First-principles data

Task: estimate the rev-vdW-DF2 result for the band of the antisymmetric Si-O stretch of OH bonded to Si (one mode per cell) at the reacting site before the step (O)2Hf(NEtMe)2* + H2O → (O)2Hf(NEtMe)(OH)* + HNEtMe (earlier: Hf(NEtMe)4 binds at O-H and loses NEtMe as HNEtMe, then the grafted group loses NEtMe as HNEtMe to another O-H) on amorphous SiO2 with 4.1 OH per nm² (1.5 nm² cell) (remark: such values missed their lab check in r2SCAN+rVV10; one small patch, and a learned potential made the glass).
Answer: harm. freq. 994 1/cm